Calculated properties

In₂Ga₂AlN₅ (Cm), C atom occupying a N lattice site (CN) (next to 2 Ga and 2 In), 1 out of 25 by PBEsol => net spin magnetization integrated over the cell 1 μ_B, highest spin moment of any atom 0.306 μ_B
Li₂HgBr₄ (P4̄2m), neutral vacancy on the Li sublattice (VLi), simulation box of 28 atoms by LAK => net spin magnetization integrated over the cell 1 μ_B, highest spin moment of any atom 0.151 μ_B
SnGe2Si3N8 (Pm), Cr substituting for Ge (site 1 of 2), 1 in 4 by MS2 => net spin magnetization integrated over the cell 2 μ_B, highest spin moment of any atom 1.781 μ_B
CZTS (Cu₂ZnSnS₄) (Pmn2₁), Ta atom occupying a Sn lattice site (TaSn), 1 out of 4 by PBEsol (remark: doubtful: the moment doesn't fit the electron count, so bands are partly filled on this k-mesh) => net spin magnetization integrated over the cell 0.598 μ_B, highest spin moment of any atom 0.232 μ_B
Ba₃NiSb₂O₉ (P3̄m1), neutral interstitial Cu atom (Cuᵢ), simulation box of 30 atoms by r²SCAN+rVV10 (remark: doubtful: the moment doesn't fit the electron count, so bands are partly filled on this k-mesh) => net spin magnetization integrated over the cell 3.122 μ_B, highest spin moment of any atom 1.693 μ_B
BeHgZn2S4 (R3m), Cu substituting for Zn (site 2 of 2), 1 in 8 by HSE06 (remark: doubtful) => net spin magnetization integrated over the cell 0.000 μ_B, highest spin moment of any atom 0.000 μ_B
SrTl₂SnCl₆ (R3), Se atom occupying a Cl lattice site (SeCl) (site 2 of 2), 1 out of 18 by PBEsol => net spin magnetization integrated over the cell 1 μ_B, highest spin moment of any atom 0.237 μ_B
RbKMgCl₄ (I4mm), Sb atom occupying a Mg lattice site (SbMg), 1 out of 5 by r2SCAN => net spin magnetization integrated over the cell 1 μ_B, highest spin moment of any atom 0.390 μ_B
HfZrSSe3 (P2/m), Cl substituting for Se (site 2 of 3), 1 in 12 by rVV10 (remark: doubtful) => net spin magnetization integrated over the cell 0.188 μ_B, highest spin moment of any atom 0.040 μ_B
HfSnS₂Se₂ (P3̄m1), Bi atom occupying a Sn lattice site (BiSn), 1 out of 4 by BEEF-vdW (remark: doubtful) => net spin magnetization integrated over the cell 0.313 μ_B, highest spin moment of any atom 0.031 μ_B
zircon scandium vanadate, Pb atom occupying a Sc lattice site (Pb_{Sc}), 25% Pb-doped by PBEsol (remark: doubtful) => net spin magnetization integrated over the cell 0.198 μ_B, highest spin moment of any atom 0.041 μ_B
BaTiAs₂O₈ (P3̄), neutral Ti antisite on the As site (TiAs), simulation box of 36 atoms by r²SCAN+D3(BJ) (remark: doubtful: the cell isn't fully relaxed) => net spin magnetization integrated over the cell 1 μ_B, highest spin moment of any atom 0.197 μ_B
zinc blende magnesium selenide (F4̄3m), Pt atom occupying a Mg lattice site (PtMg), 1 out of 27 by rev-vdW-DF2 => net spin magnetization integrated over the cell 1.998 μ_B, highest spin moment of any atom 0.887 μ_B
K₂N₂O₅ (P1), F atom occupying an O lattice site (FO) (site 2 of 5), 1 out of 20 by PBEsol (remark: doubtful: the cell isn't fully relaxed) => net spin magnetization integrated over the cell 1 μ_B, highest spin moment of any atom 0.303 μ_B
K₂SrZn₂S₄ (C2/m), Sb atom occupying a S lattice site (SbS) (3-fold site), 1 out of 24 by LDA => net spin magnetization integrated over the cell 1 μ_B, highest spin moment of any atom 0.517 μ_B
Mg₂Cd₂Zn₃O₇ (R3m), neutral vacancy on the Mg sublattice (VMg) (site 1 of 2), simulation box of 42 atoms by LDA (remark: doubtful: the moment doesn't fit the electron count, so bands are partly filled on this k-mesh) => net spin magnetization integrated over the cell 1.803 μ_B, highest spin moment of any atom 0.344 μ_B